GGA-PBEsol predicts that the (10-10) surface of SrAl (P63/mmc) (3.9 Å film) (remark: doubtful) has a DOS within ~0.2 eV of E_F of 1.086 states/eV per atom.

vdW-DF-cx predicts that Heusler MnFe2Al(110) surface (Fm-3m, No. 225) (4.0 Å film) (remark: not the ground state) has a DOS within ~0.2 eV of E_F of 1.447 states/eV per atom, a spin polarization around the Fermi energy of 5.95 % and a largest single-site spin moment (m_max) of 1.591 μB.

HSE06 hybrid DFT predicts that IrNiCu2 (P4mm) has a DOS within ~0.2 eV of E_F of 0.623 states/eV per atom and a mean Fermi speed of 4.228 10⁵ m/s.

HSE06 hybrid DFT predicts that Mg3PtGa3Ge2(10-10) surface (P-62m, No. 189) (5.8 Å film) has a DOS within ~0.2 eV of E_F of 0.269 states/eV per atom.

r2SCAN meta-GGA predicts that BaPd2GaSb(100) surface (P4/nmm, No. 129) (4.6 Å film) has a DOS within ~0.2 eV of E_F of 0.531 states/eV per atom.

rMS-RPBEl predicts that RuPt(11-20) surface (P-6m2, No. 187) (6.9 Å film) has a DOS within ~0.2 eV of E_F of 1.437 states/eV per atom.

optB88-vdW gives V5RhPt4(110) surface (P4/mmm, No. 123) (5.7 Å film) a DOS within ~0.2 eV of E_F of 1.154 states/eV per atom.

r2SCAN meta-GGA predicts that Mn2Fe4Ni(11-20) surface (R-3m, No. 166) (4.8 Å film) has a DOS within ~0.2 eV of E_F of 0.715 states/eV per atom, a spin polarization around the Fermi energy of -57.82 % and a largest single-site spin moment (m_max) of 4.112 μB.

HSE06 hybrid DFT gives FeRhCo2(100) surface (I-4m2, No. 119) (3.6 Å film) a DOS within ~0.2 eV of E_F of 0.337 states/eV per atom, a spin polarization around the Fermi energy of -33.44 % and a largest single-site spin moment (m_max) of 3.473 μB.

rev-vdW-DF2 predicts that a sheet of WMo2O8 (P-3m1, No. 164) (1 layer) has a DOS within ~0.2 eV of E_F of 0.258 states/eV per atom.

HSE06 hybrid DFT gives PdAuAl4 (P4/mmm, No. 123) a DOS within ~0.2 eV of E_F of 0.299 states/eV per atom.

DFT-LDA predicts that Nb2Ni(100) surface (I4/mcm, No. 140) (6.2 Å film) has a DOS within ~0.2 eV of E_F of 1.504 states/eV per atom.